Computed values

## methylated a-SiO2 representing SiOCH, with surface densities of 2.8 nm⁻² for Si-CH3 and 1.4 nm⁻² for OH, reaction OH* + benzotriazole → C6H4N3* + H2O, 1.45 nm² cell, gas at 10 Pa
transition-state theory on HSE06-D3(BJ)//r²SCAN+rVV10 results
remark: r2SCAN+rVV10 missed its lab check on sticking probabilities; one patch of a glass that a learned potential made; the slab may have a lower form
Arrhenius activation energy of the reaction from the adsorbed state at 250 °C: 1.45 eV
log10 of the rate constant from the adsorbed state in s⁻¹ at 250 °C: -2.4
log10 of the reverse rate constant in s⁻¹ at 250 °C: 6.4
log10 of the reaction probability at 250 °C: -11.1